{"compound": "ZrCoBi", "space_group": "F-43m", "method": "WC", "computed electronic band gap [eV]": 1.0}
{"compound": "La2NiTiO6", "space_group": "P4/mmm", "system": "at 6 GPa", "method": "DFT (PBEsol)", "volume per atom [Å³/atom]": 11}